indium gallium telluride (In₂GaTe₃) [P-3m1], ε_biax = -2% in the (0001) plane | LDA | mean density of states in a window of roughly ±0.2 eV centred on EF: 0.391 states/eV per atom